Simulation summary

When TaMoSi [Ima2, no. 46] is calculated with PET-OMat-S (machine-learned potential), the formation energy per atom is -0.5 eV atom⁻¹. When GaAl$_3$P$_3$Sb [R3m, no. 160] is calculated with DFT-HSE06, the cell parameter a is 7.984 angstrom and the unit cell dimension c is 9.767 angstrom. When a neutral N-on-C antisite in Zr$_7$C$_2$N$_5$ [P-1, no. 2] (28-atom supercell) is calculated with DFT (LDA), the average DOS within approximately ±0.4 eV of the Fermi level is 0.301 states/eV per atom. When Mg$_2$NbAs$_3$ [Cmc2$_1$, no. 36] is calculated with DFT-PBEsol, the spectral reflectance at 589 nm is 43.74 %, the refractive index at 589 nm is 3.090, the 589 nm extinction coefficient is 2.290, the refractive index at 193 nm is 1.332 and the 193 nm extinction coefficient is 2.233. When an ultrathin sheet of ZrSeHI [R3m, no. 160] (1L) is calculated with HLE16 (remark: doubtful), the ionization potential is 6.1 eV. We ran optB88-vdW on a neutral Hf vacancy defect (next to 10 Cu, 2 Ga and 2 Hf) in Hf$_2$Cu$_3$Ga [Fmmm, no. 69] (36-atom supercell) and found that its average DOS within approximately ±0.4 eV of the Fermi level is 0.648 states/eV per atom. When a (100) slab of Fe$_3$Ir (~8 Å slab cut parallel to the {0001} planes of the hexagonal parent structure) is calculated with DFT-PBEsol (remark: doubtful), the average DOS within approximately ±0.2 eV of the Fermi level is 1.141 states/eV per atom, the spin polarization near the Fermi level is -19.19 % and the highest spin moment of any atom is 2.280 μ_B. We ran rVV10 on a P atom occupying a S lattice site in WMoSSe$_3$ [Pmm2, no. 25] (1 out of 8) (remark: doubtful) and found that its total spin magnetic moment of the cell is 0.250 μ_B and its highest spin moment of any atom is 0.043 μ_B.